Simulation summary

HSE06 on r2SCAN geometries run on amorphous In-Ga-Zn-O (In:Ga:Zn = 3:1:2), O atom (bonded to 1 In, 1 Ga and 1 Zn at 1.84 to 2.09 Å), undefected host, quenched structure no. 1 (remark: such values missed their lab check; a learned potential made the glass) finished: nuclear quadrupole coupling constant C_Q of ¹⁷O = 5.77 MHz
HSE06 on r2SCAN geometries run on low-density amorphous structure of InGaZnO4 at 4.75 grams per cubic centimetre, O atom (bonded to 2 Ga and 1 Zn; 2.88 Å from the defect) at interstitial H (charge -1; as a hydroxyl; nearest metals Zn at 2.6 Å, Zn at 2.6 Å, In at 2.7 Å, Ga at 2.8 Å and Ga at 3.1 Å) (remark: such values missed their lab check; a learned potential made the glass; metals trap two of the electrons, and in HSE06 such forms are almost never as stable as charge +1) finished: nuclear quadrupole coupling constant C_Q of ¹⁷O = -4.89 MHz